DFT results

FeAlBi2O6 (space group R3, #146), Sc(Fe) center, 1/4 substitution by PBE (remark: not the ground state; doubtful: it includes the strain energy of another functional's geometry) -> energy of substitution -5.73 eV
Zr3NbN4 (space group Cmmm), F substituting for N (next to 1 Nb and 5 Zr), 1 in 16 by PBEsol -> energy of substitution 0.44 eV
Zr2CN (space group R-3m, #166), Cl(C) center, 1/8 substitution by PET-OMat-S (machine-learned potential) -> energy of substitution 1.12 eV
Ti8CN3 (space group Cmmm, #65), O(N) center (site 2 of 2), 1/6 substitution by r2SCAN (remark: doubtful: it includes the strain energy of another functional's geometry) -> energy of substitution -1.61 eV
manganese(II) selenide (space group R-3m, #166), I(Se) center, 1/14 substitution by MACE-MPA-0 (machine-learned potential) -> energy of substitution 0.96 eV
nickel(II) orthosilicate (space group Fd-3m, #227), Ge(Si) center, 1/4 substitution by WC (remark: doubtful: it includes the strain energy of another functional's geometry) -> energy of substitution 3.23 eV
ZnPdSrSi2 (space group I-4m2, #119), Au(Zn) center, 1/5 substitution by PET-OMAD-S (machine-learned potential) -> energy of substitution -0.38 eV
alpha-gold monoselenide (space group C2/m, #12), P(Se) center (site 1 of 2), 1/12 substitution by LDA (remark: doubtful: it includes the strain energy of another functional's geometry) -> energy of substitution 0.50 eV
In5AlAs6 (space group P3m1), Pb substituting for In (site 1 of 5), 1 in 15 by PBE+D3 (remark: doubtful: it includes the strain energy of another functional's geometry) -> energy of substitution 1.06 eV
dicesium trisulfide (space group Cc, #9), Se(S) center (4-fold site), 1/18 substitution by PBEsol -> energy of substitution 0.07 eV
Ga3Al4P7 (space group R3m), Pb substituting for Ga (site 3 of 3), 1 in 9 by r²SCAN+rVV10 (remark: doubtful: it includes the strain energy of another functional's geometry) -> energy of substitution 2.41 eV
Mg7Li (space group P-6m2, #187), Cd(Mg) center (site 3 of 3), +0.5% biaxial strain in the (0001) plane, 1/21 doping by r2SCAN -> energy of substitution -0.21 eV
VCuLi2S4 (space group P-42m, #111), Ti(V) center, 1/4 substitution by PBE (remark: doubtful: it includes the strain energy of another functional's geometry) -> energy of substitution -0.06 eV
TiHf3C2N2 (space group P4mm, #99), F(N) center (next to 2 Hf and 4 Ti), 1/8 substitution by PW91 (remark: doubtful: it includes the strain energy of another functional's geometry) -> energy of substitution -0.99 eV
WMoSe2Te2 (space group P-6m2), Sb substituting for Se, 1 in 8 by rev-vdW-DF2 -> energy of substitution 1.58 eV
SnSi2CGe2 (space group P3m1, #156), Ga(Sn) center, 1/4 substitution by LDA (remark: doubtful) -> energy of substitution -0.12 eV